Calculated properties

DFT-r2SCAN run on ZrTiNb2N2 (Pm) finished: density ρ = 7.111 g cm⁻³, mean nearest-neighbor separation = 2.143 Å, lattice parameter a = 4.948 Å, unit-cell edge length b = 3.056 Å, lattice parameter c = 5.454 Å, lattice parameter β (conventional cell) = 91.94 degrees
DFT-r2SCAN run on NaAg2Cl3 (Immm, orthorhombic) finished: density ρ = 4.130 g cm⁻³, mean nearest-neighbor separation = 2.652 Å, lattice parameter a = 3.705 Å, unit-cell edge length b = 5.547 Å, lattice parameter c = 13.50 Å, average Na-site bond length (8 nearest neighbors) = 3.132 Å